Hf2Sn2Se3S5 (Cm) by HSE06+D3(BJ) => enthalpy of mixing ΔH_mix from the P3m1 end members HfSnS4 and HfSnSe4 -4.658 meV atom⁻¹